First-principles data

Ti4CSb2, (001) film, about 14 Å thick (on the ordered crystal's own axes), with V for the outermost Ti | GGA-PBEsol | average DOS within approximately ±0.2 eV of the Fermi level 0.752 states/eV per atom | spin polarisation near the Fermi level -0.64 %
half-Heusler MgPdSb | LDA | average DOS within approximately ±0.2 eV of the Fermi level 0.415 states/eV per atom | average Fermi velocity 8.089 10⁵ m/s
MgRh₂In (110) (Fm3̄m, cubic), film thickness 8.9 Å | vdW-DF3-opt1 (remark: doubtful) | average DOS within approximately ±0.2 eV of the Fermi level 0.554 states/eV per atom
Pt₃Cu (R3̄m, rhombohedral) | AM05 | average DOS within approximately ±0.2 eV of the Fermi level 1.235 states/eV per atom | average Fermi velocity 3.955 10⁵ m/s
ScFe₄Si₂ (001) (P4₂/mnm, tetragonal), film thickness 7.4 Å | r²SCAN | average DOS within approximately ±0.2 eV of the Fermi level 0.833 states/eV per atom | spin polarisation near the Fermi level -20.53 % | maximum spin magnetic moment on a single atom 2.661 μ_B
TiAu₃Zn₂ (110) (P4/mmm, tetragonal), film thickness 8.6 Å | GGA-PBEsol | average DOS within approximately ±0.2 eV of the Fermi level 0.573 states/eV per atom | maximum spin magnetic moment on a single atom 0.882 μ_B
VMo₄Si₃, (101) thin film, thickness ≈ 11 Å, indices referred to the ordered cell | GGA-PBEsol | average DOS within approximately ±0.2 eV of the Fermi level 0.847 states/eV per atom
Zr₃Fe₂Au, (101) thin film, around 9 Å in thickness, indices relative to the ordered structure's axes, outermost Fe exchanged for Ru | GGA-PBEsol | average DOS within approximately ±0.2 eV of the Fermi level 0.901 states/eV per atom | spin polarisation near the Fermi level 14.62 % | maximum spin magnetic moment on a single atom 0.378 μ_B